DFT results

GW (G0W0@LDA) gives hexagonal K<sub>3</sub>Cl<sub>2</sub>I [P-6m2] (at 6 GPa) a calculated smallest direct gap of 5.507 eV. vdW-DF-cx gives monoclinic Ti<sub>3</sub>NbSi<sub>4</sub> [Pm] a density of electronic states g(E) within roughly 0.2 eV on either side of the Fermi level of 0.485 states/eV per atom. r2SCAN meta-GGA predicts that tetragonal GaInAg<sub>2</sub>Se<sub>4</sub> [I-4] has a bulk modulus B<sub>0</sub> of 54 GPa. DFT (PBEsol) gives hexagonal MgAgN [P6<sub>3</sub>/mmc] (remark: without LO-TO splitting) a highest-frequency Γ mode without LO–TO splitting of 583 1/cm. DFT (PBEsol) predicts that monoclinic NaOH (-1% biaxial strain in the (001) plane) has a CBM effective mass of 0.47 m_0. MACE-MPA-0 (machine-learned potential) predicts that VPtS4 [P2/m] (remark: doubtful: it includes the strain energy of another functional's geometry) has an enthalpy of formation of -0.5 eV atom⁻¹. r2SCAN meta-GGA gives VTiSi2 [Cmmm] a calculated band gap of 0.0 eV. MEAM (force field) gives orthorhombic NiFe<sub>2</sub> [Fmmm] a V/N of 12 Å^3/atom. HSE06 hybrid DFT predicts that an atomically thin sheet of CrCl<sub>3</sub> (-1.5% biaxial strain in its plane) has a net spin moment of 0.8 μB per atom. DFT (PBEsol) predicts that cubic Ga<sub>4</sub>As<sub>3</sub>P [P-43m] has an arithmetic mean of the Voigt and Reuss shear moduli of 45.48 GPa, a Young's modulus E in the Hill approximation of 113.0 GPa, a C<sub>11</sub> of 115.5 GPa, a C<sub>12</sub> of 51.69 GPa and a C<sub>44</sub> of 57.68 GPa. DFT (PBEsol) gives cubic perovskite YAlO3 [Pm-3m] a CBM effective mass of 0.45 m_0. Stillinger-Weber (force field) gives Cd6S3SeTe2 [P3m1] a lowest zone-centre optic mode frequency (negative when imaginary) of 33.60 1/cm. DFT (PBEsol) gives tetragonal Hf<sub>2</sub>GeSiO<sub>8</sub> [I-4] (+3% uniaxial strain along [100], other dimensions held) a mean NN distance of 1.802 Å, a minimum first-shell coordination distance d<sub>min</sub> of Hf of 2.114 Å and a d<sub>max</sub> from Hf to its first coordination shell of 2.327 Å. SevenNet-l3i5 (machine-learned potential) gives rhombohedral Co<sub>3</sub>VSi<sub>4</sub> [R3] an enthalpy of formation of -0.5 eV atom⁻¹. DFT (PBEsol) gives double perovskite TiCa<sub>2</sub>SiO<sub>6</sub> (+1.5% biaxial strain in the (001) plane) (remark: doubtful) a hole effective mass (harmonic mean over directions) of 1.098 m_0. r2SCAN meta-GGA gives rhombohedral ScLu<sub>2</sub>YO<sub>6</sub> [R3] (+1% biaxial strain in the (11-20) plane) a strain-induced change in total energy of 1.736 meV atom⁻¹ and a mean in-plane normal stress in the tension-positive convention of 2.396 GPa. DFT (PBEsol) predicts that Ni3Cu3Sn2 [Pm] (at 2.5 GPa) has a density of electronic states g(E) within roughly 0.2 eV on either side of the Fermi level of 0.474 states/eV per atom. DFT-LDA predicts that orthorhombic GaCuAsBr [I2<sub>1</sub>2<sub>1</sub>2<sub>1</sub>] (remark: doubtful: the gap is so narrow that the bands may be crossed or inverted) has a calculated band gap of 0.1 eV. PET-OMat-S (machine-learned potential) gives hexagonal AlTa<sub>3</sub>C<sub>2</sub> [P6<sub>3</sub>/mmc] (+1.2% biaxial strain in the (10-10) plane) a strain-induced change in total energy of 4.955 meV atom⁻¹ and a mean in-plane normal stress in the tension-positive convention of 4.813 GPa. DFT (PBEsol) gives MgZnHf2O6 [R3] (-2.4% biaxial strain in the (0001) plane) (remark: doubtful) a hole effective mass (harmonic mean over directions) of 1.838 m_0. DFT-LDA predicts that cubic SiTi [Fm-3m] (-1.5% biaxial strain in the (001) plane) (remark: without LO-TO splitting) has a highest-frequency Γ mode without LO–TO splitting of 447 1/cm. PET-OMAD-S (machine-learned potential) gives Ti2MoIr [Fm-3m] a lowest zone-centre optic mode frequency (negative when imaginary) of 181.9 1/cm. GFN1-xTB (tight binding) predicts that orthorhombic CdPb<sub>3</sub>Te<sub>4</sub> [Imma] (-2.4% biaxial strain in the (100) plane, other dimensions held) has a strain-induced change in total energy of 26.27 meV atom⁻¹ and a mean in-plane normal stress in the tension-positive convention of -6.383 GPa. r2SCAN meta-GGA gives ZrTaVSi6 [P2] (-0.75% uniaxial strain along [010]) a d<sub>max</sub> from V to its first coordination shell of 2.858 Å and an average transverse strain of 0.125 %.